Within r²SCAN, ThH2Br2 [P-3m1, #164] is found to have a change of the gap with temperature near 300 K at a fixed lattice, with r2SCAN's phonons of -0.860 meV/K. Within r²SCAN, RbMgH3 [Pm-3m] is found to have a change of the gap with temperature near 300 K at a fixed lattice, with r2SCAN's phonons of -0.180 meV/K.